DFT results

- A15 Nb3Ge [Pm-3n], interstitial He: DFT (r2SCAN) (remark: in a cell of 16 atoms) E_bind (single He interstitial) -2.92 eV, excess volume of the cell with one added He atom over the pristine cell 6.9 Å^3
- YV6S8 [P2/m, no. 10], He at an interstitial site (He_i): DFT (r2SCAN) E_bind (single He interstitial) -0.41 eV, excess volume of the cell with one added He atom over the pristine cell 4.1 Å^3, M_tot(host cell + one He atom) − M_tot(host cell) 0.00 μ_B
- Hf9N10 [P-1, no. 2], He at an interstitial site (He_i): DFT (r2SCAN) E_bind (single He interstitial) -0.73 eV, excess volume of the cell with one added He atom over the pristine cell 1.5 Å^3, M_tot(host cell + one He atom) − M_tot(host cell) 0.00 μ_B
- SrVSi2O6 [C2/c, no. 15], He at an interstitial site (He_i): DFT (r2SCAN) (remark: in a cell of 20 atoms) E_bind (single He interstitial) -1.08 eV, excess volume of the cell with one added He atom over the pristine cell 3.3 Å^3
- LaPt2Al [P63/mmc, no. 194], He at an interstitial site (He_i): DFT (r2SCAN) E_bind (single He interstitial) -1.08 eV, excess volume of the cell with one added He atom over the pristine cell 4.0 Å^3, M_tot(host cell + one He atom) − M_tot(host cell) 0.00 μ_B
- half-Heusler ZrIrAs [F-43m, no. 216], He at an interstitial site (He_i): DFT (r2SCAN) E_bind (single He interstitial) -0.98 eV, excess volume of the cell with one added He atom over the pristine cell 2.3 Å^3, M_tot(host cell + one He atom) − M_tot(host cell) 0.00 μ_B
- Lu6Os6Ga16Si [Fm-3m], interstitial He: MS2 (remark: in a cell of 29 atoms) E_bind (single He interstitial) -0.69 eV, excess volume of the cell with one added He atom over the pristine cell 11.1 Å^3
- La2Zr2O7 [Fd-3m], interstitial He: BEEF-vdW (remark: in a cell of 22 atoms) E_bind (single He interstitial) -0.97 eV, excess volume of the cell with one added He atom over the pristine cell 3.3 Å^3